First-principles data

When conduction-band electrons in As2 Ba5 O1 S1 (Cmc21) is calculated with r²SCAN + SOC (remark: The undoped crystal's own electrons and holes change the coefficient by 10 μV/K or more up to 10¹⁸ per cm³ at 900 K, and the second set's often at heavier doping and lower temperature too. Those values hang on the gap, and on giving electrons and holes the same relaxation time. r2SCAN usually makes a gap too narrow. HSE06 gives these bands a gap of 1.12 eV), the S (300 K, doping 1e+18 cm⁻³) is -410 uV/K, the S (300 K, doping 1e+19 cm⁻³) is -221 uV/K and the S (300 K, doping 1e+20 cm⁻³) is -78 uV/K.
We ran r²SCAN + SOC on valence-band holes in monoclinic terbium oxide hydroxide and found that its S (300 K, doping 1e+18 cm⁻³) is 597 uV/K, its S (300 K, doping 1e+19 cm⁻³) is 400 uV/K, its S (300 K, doping 1e+20 cm⁻³) is 210 uV/K and its S (300 K, doping 1e+21 cm⁻³) is 62 uV/K.
When valence-band holes in B1 F4 Ga1 (Pnma) is calculated with r²SCAN + SOC (remark: The holes are so heavy that they may hop rather than move in bands, which the calculation assumes), the S (300 K, doping 1e+18 cm⁻³) is 777 uV/K, the S (300 K, doping 1e+19 cm⁻³) is 578 uV/K, the S (300 K, doping 1e+20 cm⁻³) is 380 uV/K and the S (300 K, doping 1e+21 cm⁻³) is 183 uV/K.
We ran r²SCAN + SOC on valence-band holes in Pt2 Rb1 Se3 (R-3m) (remark: The undoped crystal's own electrons and holes change the coefficient by 10 μV/K or more up to 10¹⁹ per cm³ at 900 K, and the second set's often at heavier doping and lower temperature too. Those values, of which some even have their sign reversed, hang on the gap, and on giving electrons and holes the same relaxation time. r2SCAN usually makes a gap too narrow. HSE06 gives these bands a gap of 1.53 eV) and found that its S (300 K, doping 1e+18 cm⁻³) is 619 uV/K, its S (300 K, doping 1e+19 cm⁻³) is 422 uV/K, its S (300 K, doping 1e+20 cm⁻³) is 232 uV/K and its S (300 K, doping 1e+21 cm⁻³) is 78 uV/K.
When valence-band holes in Ca1 H6 Ir1 Na1 (F-43m) is calculated with r²SCAN + SOC (remark: The holes are so heavy that they may hop rather than move in bands, which the calculation assumes), the S (300 K, doping 1e+18 cm⁻³) is 847 uV/K, the S (300 K, doping 1e+19 cm⁻³) is 649 uV/K, the S (300 K, doping 1e+20 cm⁻³) is 450 uV/K and the S (300 K, doping 1e+21 cm⁻³) is 250 uV/K.
When valence-band holes in Al4 As4 Cd1 Se1 (R3m) is calculated with HSE06 + SOC, the S (300 K, doping 1e+18 cm⁻³) is 440 uV/K, the S (300 K, doping 1e+19 cm⁻³) is 254 uV/K, the S (300 K, doping 1e+20 cm⁻³) is 116 uV/K and the S (300 K, doping 1e+21 cm⁻³) is 50 uV/K.
When electrons in PtSiSb (Pbca) is calculated with r²SCAN + SOC (remark: The undoped crystal's own electrons and holes change the coefficient by 10 μV/K or more up to 10¹⁸ per cm³ at 300 K, up to 10²⁰ at 600 K and up to 10²⁰ at 900 K, and the second set's often at heavier doping and lower temperature too. Those values, of which some even have their sign reversed, hang on the gap, and on giving electrons and holes the same relaxation time. HSE06 gives these bands a gap of 0.40 eV), the S (300 K, doping 1e+18 cm⁻³) is -275 uV/K, the S (300 K, doping 1e+19 cm⁻³) is -296 uV/K, the S (300 K, doping 1e+20 cm⁻³) is -114 uV/K and the S (300 K, doping 1e+21 cm⁻³) is -54 uV/K.
We ran HSE06 + SOC on valence-band holes in Ge1 Te4 Zn2 (I-42m) and found that its S (300 K, doping 1e+18 cm⁻³) is 470 uV/K, its S (300 K, doping 1e+19 cm⁻³) is 278 uV/K, its S (300 K, doping 1e+20 cm⁻³) is 113 uV/K and its S (300 K, doping 1e+21 cm⁻³) is 32 uV/K.